{"formula": "PdCo₃ intermetallic", "sg": "Cmmm", "xc": "TPSS", "remark": "doubtful: it includes the strain energy of another functional's geometry", "heat of formation [eV per atom]": 0.11}
{"formula": "ZrHfO4", "sg": "P4/mmm", "xc": "HSEsol", "theoretical VBM–CBM gap [eV]": 4.97}